Computed values

crystal	symmetry	method	remark	formation energy referenced to the Cmc21 phases of CdHg2S2Se and CdHg2Te2Se [meV per atom]
Cd2Hg4TeS3Se2	P1	HSE06	doubtful: it includes the strain energy of another functional's geometry	9.669
Cd2Hg4Te3SSe2	P1	HSE06	doubtful: it includes the strain energy of another functional's geometry	9.049